[transition-state theory on RPBE//r2SCAN+rVV10] otherwise H-covered Si(110), reaction I* + H* → HI(g) (recombinative desorption) at two bonded surface atoms (Si-I and Ge-H), 1.25 nm² cell (remark: r2SCAN+rVV10 missed its lab check on barriers; the saddle may be that of another motion): log10 of the barrier-crossing rate constant (k in s⁻¹) at 400 °C = -0.7, log10 of the barrier-crossing rate constant (k in s⁻¹) at 600 °C = 2.5, log10 of the barrier-crossing rate constant (k in s⁻¹) at 800 °C = 4.6, log10 of the barrier-crossing rate constant (k in s⁻¹) at 1000 °C = 5.9
[transition-state theory on r2SCAN+rVV10] hydroxylated α-cristobalite SiO2(101) (single silanols, 4.9 OH/nm²), reaction Y-O-H* + Sn(NMe2)4 → Y-O-Sn(NMe2)3* + HNMe2 (next cycle's ligand exchange; following O-H* + YCp3 → O-Y(C5H5)2* + CpH and then O-Y(C5H5)2* + H2O → O-Y(C5H5)(OH)* + CpH and then O-Y(C5H5)(OH)* + H2O → O-Y(OH)2* + CpH; the grafted Y is bonded to three O and one OH of the surface), lateral cell size 1.63 nm² (remark: this method missed its lab check on barriers; a barrierless path may exist; a surface group had already gained or lost an atom, unlike in the equation; the starting fragment isn't quite the equation's): base-10 log of the elementary-step rate constant, in s⁻¹, from the adsorbed initial state at 100 °C = 9.6, base-10 log of the elementary-step rate constant, in s⁻¹, from the adsorbed initial state at 200 °C = 10.3, base-10 log of the elementary-step rate constant, in s⁻¹, from the adsorbed initial state at 300 °C = 10.8, base-10 log of the elementary-step rate constant, in s⁻¹, from the adsorbed initial state at 400 °C = 11.1
[transition-state theory on rev-vdW-DF2//r2SCAN+rVV10] pristine Si(001)(2×1), reaction SiHCl3(g) → SiCl3* + H* (dissociative adsorption) at facing atoms of two dimer rows (bare Si and bare Si), lateral cell size 2.36 nm² (remark: r2SCAN+rVV10 missed its lab check on barriers; a bare dimer is flat rather than buckled in some state; a spin crossing wasn't calculated): base-10 log of the elementary-step rate constant, in s⁻¹, from the adsorbed initial state at 800 °C = 8.7, base-10 log of the elementary-step rate constant, in s⁻¹, from the adsorbed initial state at 1000 °C = 9.3
[transition-state theory on HSE06-D3(BJ)//r2SCAN+rVV10 with a ωB97M-V cluster correction] β-Si3N4(10-10) slab capped with 4.5 NH2/nm² and 4.5 NH/nm², etch step (*N)2SiF2 + HF(g) + H2O(g) → (*N)SiF3 + *NH + H2O(g) (HF breaking the Si-N back bond, with H2O as the proton's relay; once the site has reacted with 1 HF), 1.32 nm² slab model (remark: r2SCAN+rVV10 missed its lab check on barriers; a lower path may exist): log base 10 of the per-second reaction rate constant of the adsorbed species at 25 °C = -24.0, log base 10 of the per-second reaction rate constant of the adsorbed species at 250 °C = -8.2, log base 10 of the per-second reaction rate constant of the adsorbed species at 600 °C = 0.2
[transition-state theory on HSE06-D3(BJ)//r2SCAN+rVV10] otherwise bare Ge(001)-(2×1), reaction CH(CH3)2* → H* + C3H6(g) (β-hydride elimination; the group's β H atom goes to a surface Ge atom that is two bonds from its site) at the two atoms of one dimer (Ge-CH(CH3)2 and Ge-H), lateral cell area of 2.56 nm² (remark: not checked against measurements; the products lie above the transition state): log10(k/s⁻¹) at 300 °C = -2.6, log10(k/s⁻¹) at 400 °C = -0.2, log10(k/s⁻¹) at 500 °C = 1.6